DFT results

* clean Ru(0001), reaction [CO2]H* + RuO4 → [CO2]ORuO2(OH)* at a full inhibitor layer of HCOOH (bound by HCOOH → CHO2* + ½ H2; 7.6 per nm²), at a gas pressure of 10 Pa, in a 1.57 nm² simulation cell: transition-state theory on r2SCAN+rVV10 (remark: not checked against measurements; with estimated vibrations) Arrhenius activation energy of the reaction from the adsorbed state at 250 °C 1.06 eV, log10 of the forward prefactor in s⁻¹ at 250 °C, with the adsorbed state as the initial state 13.2, common logarithm of the forward reaction rate coefficient (per second, from the adsorbed state) at 250 °C 3.0, log10 of the reverse rate constant in s⁻¹ at 250 °C -3.5, log10 γ (γ = reaction probability per collision) at 250 °C -0.1
* OH-terminated amorphous SiO₂ (4.1 OH nm⁻²), reaction O-[C3H9Si]* + HfCpCl3 → O-Hf(C5H5)Cl2* + [C3H9Si]Cl (HfCpCl3 = trichloro(cyclopentadienyl)hafnium) at a full inhibitor layer of (dimethylamino)trimethylsilane (bound by SiMe3(NMe2) + H* → SiC3H9* + C2H7N; 2.8 per nm²), at a gas pressure of 10 Pa, in a 1.45 nm² simulation cell: transition-state theory on ωB97M-V//r2SCAN+rVV10 (remark: not checked against measurements; one patch of a glass that a learned potential made; the slab has a lower form; with estimated vibrations) Arrhenius activation energy of the reaction from the adsorbed state at 250 °C 1.77 eV, common logarithm of the forward reaction rate coefficient (per second, from the adsorbed state) at 250 °C -5.7, log10 of the reverse rate constant in s⁻¹ at 250 °C 0.0, log10 γ (γ = reaction probability per collision) at 250 °C -17.9
* bare Mo(110), reaction Mo(cht)(CO)3 → Mo(cht)(CO)2* + CO* (Mo(cht)(CO)3 = tricarbonyl(cycloheptatriene)molybdenum) at a full inhibitor layer of pyridine (bound by pyridine → C5H4N* + ½ H2; 4.6 per nm²), less one molecule per cell,, 1.54 nm² cell, gas at 10 Pa: transition-state theory on optB88-vdW//r2SCAN+rVV10 (remark: not checked against measurements; from a constrained structure, not a true saddle; the inhibitors move aside, over an unknown barrier; the top may be a constrained point on the way into the layer; with estimated vibrations) Arrhenius activation energy of the reaction from the adsorbed state at 250 °C 1.55 eV, common logarithm of the forward reaction rate coefficient (per second, from the adsorbed state) at 250 °C -4.2, log10 γ (γ = reaction probability per collision) at 250 °C -14.4
* β-Si₃N₄(0001) with 6.0 OH/nm² and 6.0 NH/nm², reaction Ru(tmm)(CO)3 → Ru(tmm)(CO)2* + CO (Ru(tmm)(CO)3 = tricarbonyl(trimethylenemethane)ruthenium), at a gas pressure of 10 Pa, in a 1.50 nm² simulation cell: transition-state theory on optB88-vdW//r2SCAN+rVV10 (remark: r2SCAN+rVV10 missed its lab check on sticking probabilities; the slab has a lower form; with estimated vibrations) Arrhenius activation energy of the reaction from the adsorbed state at 250 °C 1.62 eV, common logarithm of the forward reaction rate coefficient (per second, from the adsorbed state) at 250 °C -2.3, log10 of the reverse rate constant in s⁻¹ at 250 °C 8.0, log10 γ (γ = reaction probability per collision) at 250 °C -13.9
* OH-terminated amorphous HfO₂ (6.7 OH nm⁻²), reaction O-H* + Hf(NMe2)4 → O-Hf(NMe2)3* + HNMe2 (Hf(NMe2)4 = tetrakis(dimethylamido)hafnium) at a full inhibitor layer of acetylacetone (enol) (bound by Hacac + OH* → C5H7O2* + H2O; 3.3 per nm²), less one molecule per cell,, at a gas pressure of 10 Pa, in a 1.19 nm² simulation cell: transition-state theory on optB88-vdW//r2SCAN+rVV10 (remark: not checked against measurements; a surface atom is drawn up, over an unknown barrier; an unconfirmed saddle; one patch of a glass that a learned potential made; with estimated vibrations) Arrhenius activation energy of the reaction from the adsorbed state at 250 °C 1.32 eV, common logarithm of the forward reaction rate coefficient (per second, from the adsorbed state) at 250 °C -3.9, log10 of the reverse rate constant in s⁻¹ at 250 °C 5.2, log10 γ (γ = reaction probability per collision) at 250 °C -14.5
* clean Cu(111), reaction HBpin → B(pin)* + H* (HBpin = pinacolborane), at a gas pressure of 10 Pa, in a 0.88 nm² simulation cell: transition-state theory on r2SCAN+rVV10 (remark: this method missed its lab check on sticking probabilities) Arrhenius activation energy of the reaction from the adsorbed state at 250 °C 0.25 eV, log10 of the forward prefactor in s⁻¹ at 250 °C, with the adsorbed state as the initial state 13.0, common logarithm of the forward reaction rate coefficient (per second, from the adsorbed state) at 250 °C 10.6, log10 of the reverse rate constant in s⁻¹ at 250 °C 9.3, log10 γ (γ = reaction probability per collision) at 250 °C -0.2
* amorphous MoO₃ with an OH density of 4.1 nm⁻², as a model of native Mo oxide, reaction Ru(tmm)(CO)3 → Ru(tmm)(CO)2* + CO (Ru(tmm)(CO)3 = tricarbonyl(trimethylenemethane)ruthenium) at a full inhibitor layer of (dimethylamino)trimethylsilane (bound by SiMe3(NMe2) + H* → SiC3H9* + C2H7N; 2.7 per nm²), at a gas pressure of 10 Pa, in a 1.46 nm² simulation cell: transition-state theory on r2SCAN+rVV10 (remark: not checked against measurements; one patch of a glass that a learned potential made; with estimated vibrations) Arrhenius activation energy of the reaction from the adsorbed state at 250 °C 2.00 eV, log10 of the forward prefactor in s⁻¹ at 250 °C, with the adsorbed state as the initial state 13.5, common logarithm of the forward reaction rate coefficient (per second, from the adsorbed state) at 250 °C -5.8, log10 of the reverse rate constant in s⁻¹ at 250 °C 10.7, Arrhenius desorption energy E_des of the gaseous product, T = 250 °C 0.17 eV, log10 of the prefactor of desorption of the gaseous product in s⁻¹ at 250 °C 13.9
* (110) face of silicon in which every outermost atom carries one hydrogen atom, reaction Si-H* + SiH3Me → Si-SiH2Me* + H2 (SiH3Me = methylsilane), at a gas pressure of 10 Pa, in a 1.25 nm² simulation cell: transition-state theory on HSE06-D3(BJ)//r2SCAN+rVV10 (remark: r2SCAN+rVV10 missed its lab check on sticking probabilities; a lower path may exist) Arrhenius activation energy of the reaction from the adsorbed state at 250 °C 2.38 eV, common logarithm of the forward reaction rate coefficient (per second, from the adsorbed state) at 250 °C -11.1, log10 of the reverse rate constant in s⁻¹ at 250 °C -13.1, log10 γ (γ = reaction probability per collision) at 250 °C -24.0
* clean W(110), reaction MoCl5 → MoCl4* + Cl* at a full inhibitor layer of (dimethylamino)dimethyl(octyl)silane (bound by SiMe2(nOct)(NMe2) → SiC11H26N* + CH3*; 1.3 per nm²), less one molecule per cell,, at a gas pressure of 10 Pa, in a 1.48 nm² simulation cell: transition-state theory on rev-vdW-DF2//r2SCAN+rVV10 (remark: not checked against measurements; from a constrained structure, not a true saddle; other bonds change too; the inhibitors move aside, over an unknown barrier; with estimated vibrations) Arrhenius activation energy of the reaction from the adsorbed state at 400 °C 0.55 eV, common logarithm of the forward reaction rate coefficient (per second, from the adsorbed state) at 400 °C 9.1, log10 of the reverse rate constant in s⁻¹ at 400 °C 7.1, log10(r_fwd / s⁻¹) per site at 400 °C, reverse reaction neglected 4.1
* disordered RuO₂ on Ru(0001) with an OH density of 3.8 nm⁻² (ruthenium native-oxide model), reaction O-H* + Ru(tmm)(CO)3 → O-Ru(CO)3(tmm·H)* (Ru(tmm)(CO)3 = tricarbonyl(trimethylenemethane)ruthenium), at a gas pressure of 10 Pa, in a 1.57 nm² simulation cell: transition-state theory on optB88-vdW//r2SCAN+rVV10 (remark: r2SCAN+rVV10 missed its lab check on sticking probabilities; a lower path may exist; includes a change of the surface's moments; its electronic state is in doubt; one patch of a glass that a learned potential made; the adsorbed molecule has a nearly broken bond) Arrhenius activation energy of the reaction from the adsorbed state at 250 °C 0.57 eV, common logarithm of the forward reaction rate coefficient (per second, from the adsorbed state) at 250 °C 9.0, log10(r_fwd / s⁻¹) per site at 250 °C, reverse reaction neglected 0.3
* clean TiN(100) surface, reaction [C4H9O3P]H* + Ru(EtCp)(dmpd) → [C4H9O3P]Ru(EtCp)* + Hdmpd (Ru(EtCp)(dmpd) = (2,4-dimethylpentadienyl)(ethylcyclopentadienyl)ruthenium) at a full inhibitor layer of butylphosphonic acid (bound by BuPO3H2 → PC4H10O3* + ½ H2; 5.6 per nm²), at a gas pressure of 10 Pa, in a 1.78 nm² simulation cell: transition-state theory on optB88-vdW//r2SCAN+rVV10 (remark: not checked against measurements; from a constrained structure, not a true saddle; its electronic state is in doubt; with estimated vibrations) Arrhenius activation energy of the reaction from the adsorbed state at 250 °C 8.70 eV, common logarithm of the forward reaction rate coefficient (per second, from the adsorbed state) at 250 °C -70.2
* bare C54-TiSi2(001), reaction Ru(tmm)(CO)3 → Ru(tmm)(CO)2* + CO* (Ru(tmm)(CO)3 = tricarbonyl(trimethylenemethane)ruthenium) at a full inhibitor layer of aniline (bound by aniline → C6H6N* + H*; 4.5 per nm²), less one molecule per cell,, 1.57 nm² cell, gas at 10 Pa: transition-state theory on rev-vdW-DF2//r2SCAN+rVV10 (remark: not checked against measurements; a spectator ligand has slipped on or left its metal; from a constrained structure, not a true saddle; other bonds change too; the inhibitors move aside, over an unknown barrier; the slab has a lower form; the top may be a constrained point on the way into the layer; with estimated vibrations) Arrhenius activation energy of the reaction from the adsorbed state at 250 °C 1.33 eV, common logarithm of the forward reaction rate coefficient (per second, from the adsorbed state) at 250 °C -1.4, log10 of the reverse rate constant in s⁻¹ at 250 °C 10.2, log10(r_fwd / s⁻¹) per site at 250 °C, reverse reaction neglected -10.4
* OH-terminated amorphous Al₂O₃ (7.2 OH nm⁻²), reaction O-H* + MoCl5 → O-MoCl4* + HCl at a full inhibitor layer of benzotriazole (bound by benzotriazole + OH* → C6H4N3* + H2O; 3.6 per nm²), less one molecule per cell,, at a gas pressure of 10 Pa, in a 1.11 nm² simulation cell: transition-state theory on optB88-vdW//r2SCAN+rVV10 (remark: not checked against measurements; from a constrained structure, not a true saddle; one patch of a glass that a learned potential made; the slab has a lower form; the true top may be higher; with estimated vibrations) Arrhenius activation energy of the reaction from the adsorbed state at 400 °C 1.13 eV, common logarithm of the forward reaction rate coefficient (per second, from the adsorbed state) at 400 °C 4.1, log10 γ (γ = reaction probability per collision) at 400 °C -2.8
* AlN(0001) with 0.75 ML NH₂ + 0.25 ML NH₃ on the surface Al atoms, reaction N-H* + MoO2(acac)2 → N-MoO2(acac)* + Hacac (MoO2(acac)2 = bis(acetylacetonato)dioxomolybdenum), at a gas pressure of 10 Pa, in a 1.00 nm² simulation cell: transition-state theory on optB88-vdW//r2SCAN+rVV10 (remark: r2SCAN+rVV10 missed its lab check on sticking probabilities; a higher saddle may lie on the way; an unconfirmed saddle; an upper limit; crowded by its periodic images; from a constrained structure, not a true saddle; the polar slab has an unscreened field) Arrhenius activation energy of the reaction from the adsorbed state at 250 °C 1.86 eV, common logarithm of the forward reaction rate coefficient (per second, from the adsorbed state) at 250 °C -6.2
* OH-terminated amorphous TiO₂ (4.1 OH nm⁻²), reaction [C4H9O3P]H* + MoO2Cl2 → [C4H9O3P]MoO2Cl* + HCl at a full inhibitor layer of butylphosphonic acid (bound by BuPO3H2 + OH* → PC4H10O3* + H2O; 3.4 per nm²), at a gas pressure of 10 Pa, in a 1.46 nm² simulation cell: transition-state theory on r2SCAN+rVV10 (remark: not checked against measurements; from a constrained structure, not a true saddle; one patch of a glass that a learned potential made; the products lie above the transition state; with estimated vibrations) Arrhenius activation energy of the reaction from the adsorbed state at 400 °C 0.43 eV, log10 of the forward prefactor in s⁻¹ at 400 °C, with the adsorbed state as the initial state 13.2, common logarithm of the forward reaction rate coefficient (per second, from the adsorbed state) at 400 °C 10.0, log10 γ (γ = reaction probability per collision) at 400 °C -5.4
* amorphous Ta2O5 with 4.7 OH per nm², carrying the product of O-H* + MoF6 → O-MoF5* + HF, reaction MoF5* + H2 → MoHF4* + HF, 1.27 nm² cell, gas at 10 Pa: transition-state theory on HSE06-D3(BJ)//r2SCAN+rVV10 (remark: not checked against measurements; a lower path may exist; one patch of a glass that a learned potential made; the precursor's own reaction is doubtful; the slab has a lower form) Arrhenius activation energy of the reaction from the adsorbed state at 250 °C 1.44 eV, common logarithm of the forward reaction rate coefficient (per second, from the adsorbed state) at 250 °C -4.0, log10 of the reverse rate constant in s⁻¹ at 250 °C 8.4, log10 γ (γ = reaction probability per collision) at 250 °C -16.7